Computed values

Compound  Symmetry  Functional  Bulk modulus [GPa]
Ag6Al6Mg  #191  r²SCAN  88
ClH2O2Tm  #62  r2SCAN+rVV10  66
Mg6Ga5Sn  Immm  r²SCAN  53
MgO32Si16  #10  r²SCAN  20
langbeinite-type Cs2Mg2O12W3  -  r²SCAN  44
eldfellite (FeNaO8S2)  -  r2SCAN+U  44
Al4FePt2  #166  r²SCAN  155
Ti5MnIr6  Immm  r²SCAN  234
Ti2FeNiIr2In2  P-4m2  r²SCAN  181
Ir2LaZn5  #71  r²SCAN  76
C14H20N2NaO2P  #9  r2SCAN+rVV10  10
Ca6Sb2AsP  P21/c  r2SCAN+rVV10  41